Calculations on ordered Ge0.125Si0.875 (I-42m) (under biaxial strain of +3% in the (001) plane) with DFT (r2SCAN) yield an E_strained − E_unstrained of 19.42 meV/atom and an average in-plane normal stress (+ tensile, − compressive) of 4.924 GPa.

Calculations on BeMgTe4Zn2 (R3m) (under biaxial strain of -2.4% in the (10-10) plane) with DFT-PBEsol yield an average volume per atom of 27 A^3/atom.

Calculations on Ag2S2Sr (I4_1/amd) (-1% [110] uniaxial strain) with DFT-PBEsol yield a calculated direct gap E_g,dir of 1.832 eV.

Calculations on ordered Ga0.5Al0.5N (P3m1) with DFT (r2SCAN) yield an average volume per atom of 11 A^3/atom.

With GW (G0W0@r²SCAN), we obtain for Cu2SiTe3 (Cmc2_1) a calculated VBM–CBM gap of 0.6 eV.

Calculations on CsRbTe (P4/nmm) with PBEsol+D3(BJ)-ATM (remark: doubtful) yield a hole effective mass (harmonic mean over directions) of 1.889 m₀.

Calculations on AgF2Na (P6_3/mmc) with GW (G0W0@HSE06) yield a calculated direct gap E_g,dir of 5.524 eV.

With DFT (r2SCAN), we obtain for Nb3V (Fm-3m) a bulk resistivity at room temperature of 29 μΩ·cm.

Calculations on rock-salt tantalum monocarbide (Fm-3m) (-1.5% [111] uniaxial strain) with DFT (r2SCAN) yield a DOS near E_F (about ±0.2 eV) of 0.298 states/eV per atom, a Fermi velocity averaged over the Fermi surface of 9.963 10⁵ m/s, an E_strained − E_unstrained of 3.437 meV/atom and a uniaxial stress (tension positive) of -6.788 GPa.

With rev-vdW-DF2, we obtain for Ru2Si (I4/mmm) (same cell size and shape as Pt2Si) a lowest zone-center optical phonon frequency (negative if imaginary) of 133.6 cm-1.

Calculations on LiNiSiY (F-43m) (same cell size and shape as LiYPdSi) with AM05 yield a calculated direct gap E_g,dir of 0.948 eV.

With hybrid DFT (HSE06), we obtain for Ni3Au2Bi (P-6m2) a B_0 of 127 GPa.